Simulation summary

With OFR2, we obtain for defect chalcopyrite HgGa2Se4 a cell parameter a of 5.737 Å and a c-axis lattice parameter of 10.785 Å. Measurements on HgGa2Se4 (I-4) find a = 5.715, c = 10.78 Å (defect chalcopyrite, 298 K).
With vdW-DF3-opt2, we obtain for CaMg2Bi2 in P-3m1 a cell parameter a of 4.746 Å and a c-axis lattice parameter of 7.623 Å. Measurements on it find a = 4.73, c = 7.68 Å (Al2CaSi2 type, X-ray diffraction).